Calculated properties

According to PBEsol+D3(BJ), cubic strontium difluoride(111) in Fm-3m (10.1 Å film) has a valence band maximum below the vacuum level of 7.7 eV. Experiment gives SrF2 (Fm-3m) an ionisation energy of 10.96 eV (printed as work function, counted from valence band top).